Computed values

- Ni₃CoZr₄Ge₄(100) slab [P4̄3m]: r²SCAN WF 3.9 eV